Simulation summary

Crystal; Symmetry; Method; Result; experiment
CsCl-type YPd; -; PBE; "D_calc 7.46 g/cm3; energy relative to competing phases 33 meV atom⁻¹; energy of cohesion 4.83 eV per atom; DOS at the Fermi level 0.62 per eV per atom"; -
TlBiCl6; C2/m; vdW-DF3-opt2; D_calc 4.60 g/cm3; -
Zr₂FeCo; Fm3̄m, cubic; r2SCAN; "D_calc 7.53 g/cm3; energy relative to competing phases 48 meV atom⁻¹; energy of cohesion 5.38 eV per atom; DOS at the Fermi level 0.49 per eV per atom"; -
LaGd2Al4; Immm; r2SCAN; "D_calc 5.20 g/cm3; energy relative to competing phases 58 meV atom⁻¹; energy of cohesion 4.22 eV per atom; DOS at the Fermi level 0.67 per eV per atom"; -
La₂CeO₅; R3̄m, rhombohedral; r2SCAN; "D_calc 6.75 g/cm3; energy relative to competing phases 6 meV atom⁻¹; energy of cohesion 6.94 eV per atom"; -
alpha-tin monosulfide; Pnma, orthorhombic; r²SCAN+rVV10; "D_calc 5.10 g/cm3; energy relative to competing phases -87 meV atom⁻¹; energy of cohesion 3.79 eV per atom"; density 5.22 g/cm³ (herzenbergite), cohesive energy 682 kJ/mol, or 3.53 eV per atom (heats of formation)
Th4CN3; Pm-3m; PBE; "D_calc 11.43 g/cm3; energy relative to competing phases 0 meV atom⁻¹; energy of cohesion 7.34 eV per atom; DOS at the Fermi level 0.43 per eV per atom"; -
Pt₂Ag₃Au₄; C2/m, monoclinic; r²SCAN+rVV10; "D_calc 16.75 g/cm3; energy relative to competing phases 31 meV atom⁻¹; energy of cohesion 4.15 eV per atom; DOS at the Fermi level 0.34 per eV per atom"; -
CeN; Fm-3m; r²SCAN+rVV10; "D_calc 7.91 g/cm3; energy of cohesion 6.32 eV per atom; DOS at the Fermi level 0.899 per eV per atom"; density 7.89 g/cm³ (cubic, 298 K), cohesive energy 293 kcal/mol (six-coordinate structure)
sodium lanthanum oxide; I4₁/amd, tetragonal; r2SCAN; "D_calc 4.91 g/cm3; energy relative to competing phases -68 meV atom⁻¹; energy of cohesion 5.56 eV per atom"; -
RbLiO; Pnma, orthorhombic; r2SCAN; "D_calc 3.56 g/cm3; energy relative to competing phases 0 meV atom⁻¹; energy of cohesion 3.24 eV per atom"; -
NaZr₄Se₅; P6₃/mmc, hexagonal; r2SCAN; "D_calc 6.21 g/cm3; energy of cohesion 5.18 eV per atom; DOS at the Fermi level 0.398 per eV per atom"; -
calcium ferrate(IV); Imma, orthorhombic; r²SCAN+U; "D_calc 4.46 g/cm3; energy relative to competing phases 8 meV atom⁻¹; DOS at the Fermi level 0.11 per eV per atom"; -
Na₂ZrS₃; C2/m, monoclinic; r2SCAN; "D_calc 3.07 g/cm3; energy of cohesion 4.50 eV per atom"; -
SrGeTeO6; P312; r²SCAN+rVV10; "D_calc 5.31 g/cm3; energy relative to competing phases -54 meV atom⁻¹; energy of cohesion 4.88 eV per atom"; -
PdHg₂; P3̄m1, trigonal; r2SCAN; "D_calc 14.26 g/cm3; energy relative to competing phases 155 meV atom⁻¹; energy of cohesion 1.70 eV per atom; DOS at the Fermi level 0.28 per eV per atom"; -